DFT results

Formula  Case  Theory  Result
gaseous NbEtCl4  name: tetrachloro(ethyl)niobium  ωB97M-V//ωB97X-D3(BJ)  C 2p component of the MO emptied upon vertical ionization 45 %; Cl 3p component of the MO emptied upon vertical ionization 22 %; Nb 4d component of the MO emptied upon vertical ionization 20 %; H 1s component of the MO emptied upon vertical ionization 9 %; RMS radius of the vertically ionized orbital 2.0 Å
gaseous BMe2Et  name: ethyldimethylborane  ωB97M-V//ωB97X-D3(BJ)  C 2p component of the MO emptied upon vertical ionization 62 %; H 1s component of the MO emptied upon vertical ionization 19 %; B 2p component of the MO emptied upon vertical ionization 15 %; RMS radius of the vertically ionized orbital 1.9 Å
gaseous HC3N  name: cyanoacetylene  ωB97M-V//ωB97X-D3(BJ)  C 2p component of the MO emptied upon vertical ionization 71 %; N 2p component of the MO emptied upon vertical ionization 26 %; RMS radius of the vertically ionized orbital 1.8 Å
gaseous AlMeF2  name: difluoro(methyl)aluminium  ωB97M-V//ωB97X-D3(BJ)  C 2p component of the MO emptied upon vertical ionization 65 %; F 2p component of the MO emptied upon vertical ionization 14 %; Al 3s component of the MO emptied upon vertical ionization 7 %; H 1s component of the MO emptied upon vertical ionization 5 %; RMS radius of the vertically ionized orbital 1.5 Å